We ran detailed balance with unit sticking on optB88-vdW//rev-vdW-DF2 on AlF2I on Al/Ir-terminated IrAl(110) (remark: the same calculation in rev-vdW-DF2 missed its lab check on binding energies; a pose with a barely broken bond is lower; some starts fell apart, so it may be short-lived) and found that its log10 of the desorption rate constant in s⁻¹ (200 °C) is -9.9, its log10 of the desorption rate constant in s⁻¹ (300 °C) is -5.2 and its log10 of the desorption rate constant in s⁻¹ (400 °C) is -1.9.
We ran HISS on an In dangling bond with two P and one O back bonds near the interface between Al2O3 and In-terminated InP(001) (0.4 Å into the InP from interface 2, the lower cation-terminated (001) face of InP against Al2O3, total charge 0, reaction: among the atoms of In• + HF, a step that breaks In-O, In-O, Al-O and O-H and forms In-O, In-O, In-O and O-H) (remark: one path at one site in one model; not checked against measurements) and found that its reaction energy from separated reactants to separated products is 0.74 eV.
When N on O's site in beta-Ga2O3 (C2/m) (on the O site with 3 Ga neighbours at a mean 1.91 Å, net spin 1 μB at charge +4 and 0 μB at charge +3) is calculated with DD-r2SCAN (remark: it has rearranged away from the named sites; the same atoms are lower as another defect; one charge is never the lowest (negative U); the spin is unsure; such values missed their lab check), the emission width at 0 K (electron capture at charge +4) is 0.59 eV.
When the reaction [C4H8O]* + Mo(PhEt)2 → [C4H8O]Mo(PhEt)* + PhEt (Mo(PhEt)2 = bis(ethylbenzene)molybdenum) at a full inhibitor layer of butanal (bound by butanal → C4H8O*; 0.9 per nm²) on NH2/NH-terminated amorphous Si3N4 (4.3 NH2/nm², 4.3 NH/nm²) (cell footprint 1.16 nm², gas pressure set to 10 Pa) is calculated with transition-state theory on optB88-vdW//r2SCAN+rVV10 (remark: not checked against measurements; crowded by its periodic images; from a constrained structure, not a true saddle; its edge-sharing tetrahedra may be unusually reactive; one patch of a glass that a learned potential made; the slab has a lower form; with estimated vibrations), the log10 of the rate constant of the reaction from the adsorbed state in s⁻¹ (250 °C) is -8.7.
When an isolated pair of neutral B and Si atoms (lowest electronic state found, positive if the Si end is positive) is calculated with scalar-relativistic r2SCAN, the dipole moment (0.07 Å apart) is 4.45 D, the dipole moment (0.1 Å apart) is 5.58 D, the dipole moment (0.125 Å apart) is 5.60 D, the dipole moment (0.15 Å apart) is 2.45 D, the dipole moment (0.2 Å apart) is -1.49 D and the dipole moment (0.25 Å apart) is -0.04 D.
When the aqueous cleavage of the Si-N bond of Si(NH2)2(OH)-NH2 (a cluster model of silicon nitride) by HF (3 further explicit waters, etchant at 1 mol/L, associative path) is calculated with LC-ωPBE-D3(BJ)/SMD//B3LYP-D4 (remark: this method missed its lab check), the Gibbs energy of the reactant complex relative to the separated reactants (25 °C) is -14.4 kJ/mol, the Gibbs energy of the first transition state relative to the separated reactants (Si-F forms, 25 °C) is 9.7 kJ/mol, the Gibbs energy of the first intermediate relative to the separated reactants (adduct, 25 °C) is -52.2 kJ/mol, the Gibbs energy of the second intermediate relative to the separated reactants (adduct, 25 °C) is -48.0 kJ/mol, the Gibbs energy of the second transition state relative to the separated reactants (Si-N breaks, 25 °C) is -28.5 kJ/mol and the Gibbs energy of the product complex relative to the separated reactants (25 °C) is -91.3 kJ/mol.
We ran PBEsol on the Σ11(332)[1-10] symmetric tilt boundary in an fcc Au bicrystal (remark: the same calculation in r2SCAN missed its lab check) and found that its grain boundary energy is 0.443 J/m².
We ran PBEsol on a 6-atom Ag cluster on bare cubic TaN(100), distorted (lowest form found, unreacted with the surface) (remark: the same calculation in r2SCAN+rVV10 missed its lab check; a soft, vacancy-free slab, unlike the real crystal) and found that its binding energy per atom against isolated adatoms (positive if bound) is 0.54 eV, its energy per atom relative to the bulk metal is 0.61 eV, its binding energy per atom against free atoms (positive if bound) is 2.48 eV, its energy to split into adsorbed clusters of 4 and 2 atoms is 1.14 eV and its energy to split into adsorbed clusters of 3 and 3 atoms is 1.36 eV.